DFT results

Formula & System & Theory & Remark & Result \\
\hline
bare Ta(110) & surface Ta atom (bonded to 2 H and 10 Ta, and to S of the adsorbate; 0.1 Å above the adsorbate-free surface's top heavy atom) beside reacted H2S (split into S (on Ta) and 2 × H (on Ta)), coverage 0.81 per nm² & PBEsol ΔSCF on r2SCAN+rVV10 geometries & other products may be lower & core-level Ta 4f7/2 binding energy (from the Fermi level, calibrated to one measured line) 22.28 eV; core-level Ta 4f7/2 binding-energy shift (relative to the substrate's own line) 0.71 eV \\
La2O3(0001) (hexagonal, hydroxylated, 10.0 OH/nm²) & Ta atom (in C12H29N3Ta; bonded to 3 N, and to 2 O of the surface) of the adsorbed product of the step O-H* + Ta(NtBu)(NEt2)3 → O-Ta(NtBu)(NEt2)2* + HNEt2, θ = 0.83 nm⁻² & HSE06 ΔSCF on r2SCAN+rVV10 geometries & its lab check passed, but had no case like this; one of several forms of this termination; the surface is metastable, as it has a lower form; its calibration, in a metal, may not carry over; the product may have lower forms; a little less sure, as it converged slowly; less sure for a transition metal in a compound & core-level Ta 4f7/2 binding energy (from the vacuum level of the adsorbate-free surface, calibrated to one measured line) 27.66 eV \\
distorted cubic TaN(100) without adsorbates & surface Ta atom (bonded to 5 N and H, and to C of the adsorbate; 0.7 Å below the adsorbate-free surface's top heavy atom; one of 2 alike) beside intact adsorbed GaMe3, θ = 0.65 nm⁻² & PBEsol ΔSCF on r2SCAN+rVV10 geometries & its lab check passed, but had no case like this; the thin slab distorts; the surface is metastable, as it has a lower form; the slab is probably too thin, so it may be 0.4 eV off; its calibration, in a metal, may not carry over & core-level Ta 4f7/2 binding energy (from the Fermi level, calibrated to one measured line) 23.80 eV \\
bare monoclinic HfO2(001) & Ta atom (in C10H30N5Ta; bonded to 5 N, and to O of the surface) of reacted Ta(NMe2)5 (split into C8H24N4Ta (on Hf and O) and C2H6N (on Hf)), coverage 0.95 per nm² & PBEsol ΔSCF on r2SCAN+rVV10 geometries & its lab check passed, but had no case like this; the surface is metastable, as it has a lower form; includes a rearrangement of the slab; its calibration, in a metal, may not carry over; other products may be lower; less sure for a transition metal in a compound & core-level Ta 4f7/2 binding energy (from the vacuum level of the adsorbate-free surface, calibrated to one measured line) 30.19 eV \\